DFT results

| compound | space group | case | method | density of electronic states g(E) within roughly 0.4 eV on either side of the Fermi level [states/eV per atom] |
|---|---|---|---|---|
| Pd2Te3 | R-3m, No. 166 | neutral Pd_i defect, 35-atom simulation cell | LDA | 0.548 |